compound, symmetry, case, functional, result
Ta6HfRu, I4/mmm, -, SCAN+rVV10, mean density of states in a window of roughly ±0.2 eV centred on E_F 0.932 states/eV per atom
orthorhombic Sc-Rh-Sn compound ScRhSn, Pnma, -, MACE-MPA-0 (machine-learned potential), modulus of rigidity (Hill average) 29.04 GPa; modulus of elasticity (Hill average) 79.87 GPa; Poisson's ratio (Voigt–Reuss–Hill average) 0.375; longitudinal wave velocity of the polycrystalline aggregate 4.406 km/s; polycrystalline transverse sound velocity 1.970 km/s; elastic Debye temperature θ_D 244.9 K
orthorhombic Y-Ir-Co compound Y2Ir2Co, Immm, external pressure of 15 GPa, PBEsol+DMFT, maximum long-time d-shell magnetic moment in the paramagnetic phase 0.793 Bohr magnetons; largest instantaneous d-shell moment m_inst 1.587 Bohr magnetons; ratio of the quasiparticle effective mass to the band mass 1.837
monoclinic Ge3Si4C3, Cm, external pressure of 16 GPa, PET-OMAD-S (machine-learned potential), mean atomic volume 12.7 A^3/atom
trigonal ordered Al0.5Ga0.5N, P3m1, uniaxial strain ε = +2.4% along [0001], AM05, hole eff. mass (directional harmonic avg.) 0.566 mₑ; elastic strain energy 6.717 meV per atom; applied uniaxial stress (σ > 0 for tension) 8.222 GPa
orthorhombic V3CP, Cmcm, (001) plane strained biaxially by +1%, r2SCAN, calculated band gap 0.00 eV
tetragonal Mg-Lu-Cu compound MgLuCu2, P4/mmm, -, WC, formation energy per atom -0.16 eV per atom
rhombohedral As3SbSTe5, R3m, -, vdW-DF, calculated band gap 0.17 eV
hexagonal iron gallium germanide (Fe3GaGe2), P6/mmm, -, rMS-RPBEl, net spin moment 0.80 μB per atom
cubic calcium tantalum oxide (Ca2Ta2O7), Fd-3m, (001) plane strained biaxially by -2%, HSE06, calculated E_g (direct) 3.740 eV; hole eff. mass (directional harmonic avg.) 1.629 mₑ; elastic strain energy 11.30 meV per atom; mean biaxial stress (tension positive) -6.894 GPa
tetragonal BaAgPO4, P-421m, -, HSE06+BSE, E_b^exc of the direct-exciton ground state 1.496 eV
YSc3O6, R-3, -, TASK, optical absorption threshold at 10 per micron 5.735 eV; spectral reflectance at 589 nm 9.921 %; n(589 nm) 1.920; extinction coefficient at 589 nm 0.000; n(193 nm) 2.660; extinction coefficient at 193 nm 0.446